Task: estimate the transition-state theory on RPBE//r²SCAN+rVV10 result for the reaction SiCl2(g) + Cl* → SiCl3* (insertion in a surface bond) at a surface Si atom that is rebonded to a step on Cl-terminated Si(001)-(2×1) with rebonded SB steps (4.73 nm² supercell) (remark: not checked against measurements).
Answer: lg(r/s⁻¹) per free surface site, gas → TS, 1 Torr, 400 °C -6.2, lg(r/s⁻¹) per free surface site, gas → TS, 1 Torr, 600 °C -4.5, lg(r/s⁻¹) per free surface site, gas → TS, 1 Torr, 800 °C -3.4 and lg(r/s⁻¹) per free surface site, gas → TS, 1 Torr, 1000 °C -2.6

Q: What does transition-state theory on r²SCAN+rVV10 give for the etch step (*O)3SiF + H2O(g) → (*O)2SiF(OH) + *OH (H2O breaking the Si-O back bond) on amorphous SiO2 (4.1 OH/nm²) (Si site with initial d(Si–F) = 1.58 Å and d(Si–O) = 1.60, 1.61, 1.64 Å, 1.45 nm² supercell) (remark: this method missed its lab check on barriers; a higher saddle may lie on the way; one patch of a glass that a learned potential made; one site of one small amorphous model; the reference surface relaxed to a lower form; the surface is metastable, as it has a lower form)?
A: The log10 of the pseudo-first-order rate constant in s⁻¹ per free site, from the gas at 1 Torr and 25 °C is -9.5, the log10 of the pseudo-first-order rate constant in s⁻¹ per free site, from the gas at 1 Torr and 250 °C is -4.9, the log10 of the pseudo-first-order rate constant in s⁻¹ per free site, from the gas at 1 Torr and 600 °C is -2.3, the base-10 logarithm of the forward rate constant in s⁻¹ at 25 °C, with the adsorbed state as the initial state is -9.5, the base-10 logarithm of the forward rate constant in s⁻¹ at 250 °C, with the adsorbed state as the initial state is -0.3 and the base-10 logarithm of the forward rate constant in s⁻¹ at 600 °C, with the adsorbed state as the initial state is 4.5.

Task: estimate the transition-state theory on HSE06-D3(BJ)//r²SCAN+rVV10 result for the etch step (*Ge)(*Si)SiF2 + HF(g) → (*Si)SiF3 + *GeH (HF breaking the Si-Ge back bond; once the site has reacted with 1 HF) on 2×1-reconstructed Si0.5Ge0.5(100) surface, one H per dimer atom (site with one Si initially bonded to two F (1.60, 1.60 Å), one Si (2.35 Å) and one Ge (2.38 Å), cell area 1.22 nm²) (remark: r2SCAN+rVV10 missed its lab check on barriers; one random arrangement of the alloy).
Answer: log10 of the pseudo-first-order rate constant in s⁻¹ per free site, from the gas at 1 Torr and 25 °C -18.9, log10 of the pseudo-first-order rate constant in s⁻¹ per free site, from the gas at 1 Torr and 250 °C -9.6, log10 of the pseudo-first-order rate constant in s⁻¹ per free site, from the gas at 1 Torr and 600 °C -4.4 and base-10 logarithm of the forward rate constant in s⁻¹ at 25 °C, with the adsorbed state as the initial state -11.7